DFT results

formula, system, functional, remark, result
"hydroxylated monoclinic HfO2(-111) surface (2.3 terminal OH/nm², 2.3 bridging OH/nm²)", "surface Hf atom (bonded to 6 O, and to O of the adsorbate; 2.0 Å below the adsorbate-free surface's top heavy atom) beside intact adsorbed hexafluoroacetylacetone (enol), adsorbate coverage of 0.76 per nm²", r²SCAN+rVV10, "at best metastable, as a reacted form is lower; a bond of the surface opens", shortest Hf–O bond length 2.07 Å; longest Hf–O bond 2.23 Å; Hf–O bond length to the adsorbate 2.11 Å
OH-terminated α-cristobalite SiO2(101) bearing 4.9 single Si–OH groups per square nanometer, "Hf atom (bonded to 4 O, and to O of the surface) of intact adsorbed Hf(OEt)4, adsorbate coverage of 0.61 per nm²", r²SCAN+rVV10, "at best metastable, as a reacted form is lower", shortest Hf–O bond length 1.91 Å; longest Hf–O bond 2.03 Å; adsorbate–surface Hf–O bond length 2.39 Å; perpendicular height above the outermost heavy atom of the adsorbate-free substrate 2.1 Å
hydroxyl-covered (0001) face of alpha-Al2O3 bearing 15.3 bridged OH groups per square nanometre, "Hf atom (in C3H9HfO3; bonded to 3 O, and to 3 O of the surface) of the adsorbed product of the step O-H* + Hf(OMe)4 → O-Hf(OMe)3* + MeOH, adsorbate coverage of 0.73 per nm²", r²SCAN+rVV10, the product may have lower forms, shortest Hf–O bond length 1.97 Å; longest Hf–O bond 2.02 Å; minimum adsorbate–substrate bond length d(Hf–O) 2.01 Å; longest adsorbate–surface Hf–O bond 2.28 Å; perpendicular height above the outermost heavy atom of the adsorbate-free substrate 1.4 Å